Computed values

CH2CCH2 adsorbed on Si-terminated IrSi(011) (b < a < c) precovered with 15.3 Si nm⁻² (1.57 nm² cell) was studied in rev-vdW-DF2 (remark: the surface itself rearranges; the layer is metastable), where its net Bader charge on the adsorbate equals -2.39 e, its work function change on adsorption equals -0.32 eV and its highest harmonic wavenumber of the adsorbate equals 2953 cm-1. WOCl4 adsorbed on bare CoSi2(111), ending in a Si-Co-Si trilayer (coverage 0.91 per nm², intact) was studied in r²SCAN+rVV10 (remark: partly dissociated, with a bond stretched by over 18%; at best metastable, as a reacted form is lower in r2SCAN+rVV10), where its net Bader charge on the adsorbate equals -1.85 e and its work function change on adsorption equals 0.07 eV. RuCp2/Au(111) (clean surface) (coverage 0.86 per nm², intact) was studied in r²SCAN+rVV10 (remark: the real surface's reconstruction is left out), where its net Bader charge on the adsorbate equals 0.09 e and its work function change on adsorption equals -0.77 eV. Within rev-vdW-DF2, atomic I adsorbed on Ni/Si-terminated NiSi(111) precovered with 1.9 Me-amd per nm² (1.54 nm² cell, Me-amd: N,N'-dimethylacetamidinate) (remark: the layer rearranges into a higher form than its reference, and a lower one may exist; the search may have missed a lower arrangement of the layer) is found to have a net Bader charge on the adsorbate of -0.51 e, a work function change on adsorption of 0.20 eV and a highest harmonic wavenumber of the adsorbate of 116 cm-1. Within rev-vdW-DF2, CH3CH2O adsorbed on Ir(111) with a precoverage of 7.8 CO nm⁻² (1.03 nm² cell) is found to have a net Bader charge on the adsorbate of -0.33 e, a work function change on adsorption of -0.31 eV and a highest harmonic wavenumber of the adsorbate of 3044 cm-1. MoBr on Br-precovered Mo(110) (6.2 Br/nm²) (1.12 nm² cell) was studied in rev-vdW-DF2 (remark: an adsorbed state may be short-lived), where its net Bader charge on the adsorbate equals -0.14 e, its work function change on adsorption equals 0.49 eV and its highest harmonic wavenumber of the adsorbate equals 281 cm-1. Within r²SCAN+rVV10, dicobalt hexacarbonyl tert-butylacetylene adsorbed on Si0.5Ge0.5(100), with OH on each dimer's Si and H on its Ge, on alternate sides of the row (coverage 0.41 per nm², intact) (remark: one random arrangement of the alloy) is found to have a net Bader charge on the adsorbate of -0.02 e and a vacuum level shift on adsorption of 0.07 eV. Sn(NMe2)4 adsorbed on GaN(0001), with OH on three in four of the top Ga atoms and H2O on the rest (coverage 0.95 per nm², intact) was studied in r²SCAN+rVV10 (remark: the slab has an unscreened polarization field; the surface is metastable, as it has a lower form), where its net Bader charge on the adsorbate equals 0.07 e and its vacuum level shift on adsorption equals -0.55 eV. HCOOH adsorbed at a hydroxylated wurtzite ZnO(0001) surface bearing 5.6 OH in bridging sites per nm² (coverage 0.92 per nm², intact) was studied in r²SCAN+rVV10 (remark: the slab has an unscreened polarization field; at best metastable, as a reacted form is lower in r2SCAN+rVV10; a bond of the surface opens), where its net Bader charge on the adsorbate equals -0.20 e and its vacuum level shift on adsorption equals 0.97 eV. adsorption structure of HBr on bare, non-hydroxylated α-Al2O3(1-102) (coverage 0.82 per nm², intact) was studied in r²SCAN+rVV10 (remark: at best metastable, as a reacted form is lower in r2SCAN+rVV10), where its net Bader charge on the adsorbate equals 0.01 e and its vacuum level shift on adsorption equals -0.40 eV. CH4 on the Al/Co-terminated (110) surface of CoAl at an initial Al(CH3) coverage of 6.6 nm⁻² (0.91 nm² cell) was studied in rev-vdW-DF2, where its net Bader charge on the adsorbate equals 0.00 e, its work function change on adsorption equals -0.02 eV and its highest harmonic wavenumber of the adsorbate equals 3060 cm-1. Ni(dmap)2 adsorbed on Al/Ni-terminated NiAl(110) precovered with 1.8 dmap per nm² (1.64 nm² cell, dmap: 1-dimethylamino-2-propoxide) was studied in rev-vdW-DF2 (remark: the search may have missed a lower arrangement of the layer), where its net Bader charge on the adsorbate equals 0.00 e, its work function change on adsorption equals -0.11 eV and its highest harmonic wavenumber of the adsorbate equals 3062 cm-1. Within r²SCAN+rVV10, GaMe3 adsorbed on β-Si3N4(0001) with 6.0 Si-H and 6.0 NH per nm² (coverage 0.67 per nm², intact) is found to have a net Bader charge on the adsorbate of -0.06 e and a vacuum level shift on adsorption of 0.36 eV. Within rev-vdW-DF2, adsorbed CHC(O)CCHCHC on Pt(111) is found to have a net Bader charge on the adsorbate of -0.33 e, a work function change on adsorption (one adsorbate per 1.29 nm²) of -0.12 eV and a highest harmonic wavenumber of the adsorbate of 3049 cm-1. HNMe2 adsorbed on Cu(100), with half a layer of Cl in fourfold hollows (c(2×2)) (coverage 0.99 per nm², intact) was studied in r²SCAN+rVV10, where its net Bader charge on the adsorbate equals 0.03 e and its work function change on adsorption equals -0.34 eV. Cl* on Ni-terminated delta-Ni2Si(100), axes b < a < c, pre-covered by 7.6 O*/nm² (1.05 nm² cell) was studied in rev-vdW-DF2 (remark: the surface itself rearranges; the layer has a lower arrangement that the search missed; may include a further rebuilding of the surface), where its net Bader charge on the adsorbate equals -0.60 e, its work function change on adsorption equals -0.05 eV and its highest harmonic wavenumber of the adsorbate equals 301 cm-1.